Simulation summary

Task: estimate the r2SCAN result for YSc8 in I4/mmm.
Answer: density of states within about 0.2 eV of the Fermi energy 1.909 states/eV per atom

Q: What does HSE06 give for a sheet of SnGeSe$_3$ in No. 162 (2 layers thick)?
A: The density of states within about 0.2 eV of the Fermi energy is 0.343 states/eV per atom.

Task: estimate the r2SCAN result for a (001) film of LaCoGe2 (about 8 Å thick, with Fe for the outermost Co) (remark: doubtful).
Answer: density of states within about 0.2 eV of the Fermi energy 0.503 states/eV per atom, spin polarization P close to the Fermi level 2.14 % and maximum atom-resolved spin moment 2.846 μB

Q: What does LDA give for the (100) surface of TiMo8 in C2/m (12.0 Å film)?
A: The density of states within about 0.2 eV of the Fermi energy is 0.647 states/eV per atom.

Task: estimate the HSEsol+SOC result for a (10-10) film of Ca3IrAl3Si2 (about 12 Å thick (on the ordered crystal's own axes), with Sr for the outermost Ca).
Answer: density of states within about 0.2 eV of the Fermi energy 0.438 states/eV per atom

Task: estimate the PBEsol result for L12 Fe$_3$Ni(111) (film 8.0 angstroms in thickness) (remark: doubtful).
Answer: density of states within about 0.2 eV of the Fermi energy 1.292 states/eV per atom

Task: estimate the r2SCAN result for a (110) film of MnFe2PdNi2 (about 7 Å thick (on the ordered crystal's own axes), with Pt for the outermost Mn).
Answer: density of states within about 0.2 eV of the Fermi energy 0.789 states/eV per atom, spin polarization P close to the Fermi level -67.48 % and maximum atom-resolved spin moment 3.737 μB

Task: estimate the PBEsol result for Mg$_3$TiRh$_4$(10$\bar{1}$0) in No. 166 (film 3.8 angstroms in thickness) (remark: doubtful).
Answer: density of states within about 0.2 eV of the Fermi energy 0.744 states/eV per atom

Task: estimate the r2SCAN+SOC result for Pd$_4$Au(001) in No. 71 (film 20.8 angstroms in thickness).
Answer: density of states within about 0.2 eV of the Fermi energy 1.707 states/eV per atom

Task: estimate the rev-vdW-DF2 result for YNbSn(100) in No. 129 (film 4.2 angstroms in thickness) (remark: doubtful).
Answer: density of states within about 0.2 eV of the Fermi energy 1.433 states/eV per atom

Q: What does r2SCAN+SOC give for Hf$_2$CSn(11$\bar{2}$0) in No. 160 (film 9.9 angstroms in thickness)?
A: The density of states within about 0.2 eV of the Fermi energy is 0.524 states/eV per atom.

Q: What does PBEsol give for Ru$_2$AuAl$_3$ in No. 123?
A: The density of states within about 0.2 eV of the Fermi energy is 0.238 states/eV per atom, the polycrystalline shear modulus in the Voigt-Reuss-Hill approximation is 96.12 GPa, the Hill Young's modulus E$_H$ is 247.0 GPa, the stiffness matrix element C11 is 312.3 GPa, the stiffness matrix element C12 is 149.5 GPa and the stiffness matrix element C13 is 117.9 GPa.

Task: estimate the HSE06 result for Sc$_4$SiPS$_2$ in No. 119.
Answer: density of states within about 0.2 eV of the Fermi energy 0.195 states/eV per atom

Q: What does r2SCAN+rVV10 give for Cr$_3$Si$_4$(110) in No. 139 (film 8.5 angstroms in thickness)?
A: The density of states within about 0.2 eV of the Fermi energy is 0.437 states/eV per atom.

Q: What does r2SCAN give for the (001) surface of MnGaSi in I4/mmm (9.2 Å film)?
A: The density of states within about 0.2 eV of the Fermi energy is 0.413 states/eV per atom.

Task: estimate the PBEsol result for La$_4$SbSe$_2$S(110) in No. 74 (film 6.1 angstroms in thickness).
Answer: density of states within about 0.2 eV of the Fermi energy 0.516 states/eV per atom

Task: estimate the PBEsol result for Fe$_3$PtNi$_2$ in No. 123.
Answer: density of states within about 0.2 eV of the Fermi energy 0.690 states/eV per atom, spin polarization P close to the Fermi level -46.32 %, polycrystalline shear modulus in the Voigt-Reuss-Hill approximation 107.2 GPa, Hill Young's modulus E$_H$ 276.8 GPa, stiffness matrix element C11 421.7 GPa and stiffness matrix element C12 77.27 GPa

Q: What does HSE06+D3(BJ) give for IrNiSe4 in C2/m?
A: The density of states within about 0.2 eV of the Fermi energy is 0.264 states/eV per atom.

Q: What does PBEsol give for B19 MoRh(001) in No. 51 (film 9.6 angstroms in thickness)?
A: The density of states within about 0.2 eV of the Fermi energy is 1.034 states/eV per atom.

Task: estimate the PBEsol result for SrZnSn$_2$ in No. 11.
Answer: density of states within about 0.2 eV of the Fermi energy 0.245 states/eV per atom, polycrystalline shear modulus in the Voigt-Reuss-Hill approximation 24.21 GPa, Hill Young's modulus E$_H$ 61.91 GPa, Poisson's ratio from the Hill-averaged bulk and shear moduli 0.279, polycrystalline P-wave velocity 3.587 km/s and transverse acoustic velocity v$_T$ in polycrystalline form 1.987 km/s

Q: What does optB86b-vdW give for the (101) surface of Ta4IrCo in P4/mcc (9.8 Å film)?
A: The density of states within about 0.2 eV of the Fermi energy is 1.012 states/eV per atom.

Task: estimate the rMS-RPBEl result for the (001) surface of PdPS in P213 (8.7 Å film).
Answer: density of states within about 0.2 eV of the Fermi energy 0.402 states/eV per atom

Q: What does LDA give for Zr$_2$TiZn$_3$(101) in No. 123 (film 9.2 angstroms in thickness)?
A: The density of states within about 0.2 eV of the Fermi energy is 1.104 states/eV per atom.

Q: What does r2SCAN+rVV10 give for Zr2IrP in P21/m?
A: The density of states within about 0.2 eV of the Fermi energy is 0.630 states/eV per atom.

Task: estimate the r2SCAN result for a (110) film of TiNbO$_4$ (approximately 7 Å in thickness, {100}-oriented in the parent tetragonal frame, sulfur in place of the outermost oxygen).
Answer: density of states within about 0.2 eV of the Fermi energy 0.368 states/eV per atom

Q: What does HISS give for the (100) surface of MoAl4 in I4/m (13.1 Å film)?
A: The density of states within about 0.2 eV of the Fermi energy is 0.257 states/eV per atom.

Task: estimate the LDA result for In$_4$PAs$_3$(11$\bar{2}$0) in No. 166 (film 4.0 angstroms in thickness).
Answer: density of states within about 0.2 eV of the Fermi energy 0.342 states/eV per atom

Task: estimate the r2SCAN result for MgTaIr$_2$(110) in No. 123 (film 4.2 angstroms in thickness).
Answer: density of states within about 0.2 eV of the Fermi energy 0.649 states/eV per atom

Q: What does PBEsol give for a (110) film of SrCaAg$_2$ (~11 Å thick)?
A: The density of states within about 0.2 eV of the Fermi energy is 0.724 states/eV per atom.

Task: estimate the PBEsol result for Au$_3$Al$_2$ in No. 166.
Answer: density of states within about 0.2 eV of the Fermi energy 0.324 states/eV per atom

Q: What does vdW-DF-C09 give for MnPdS$_2$ in No. 166?
A: The density of states within about 0.2 eV of the Fermi energy is 0.581 states/eV per atom, the mean carrier speed at the Fermi energy is 2.951 10⁵ m/s, the spin polarization P close to the Fermi level is 38.02 % and the maximum atom-resolved spin moment is 1.999 μB.

Task: estimate the r2SCAN result for Pt$_2$AuAg$_8$(001) in No. 12 (film 12.2 angstroms in thickness).
Answer: density of states within about 0.2 eV of the Fermi energy 0.302 states/eV per atom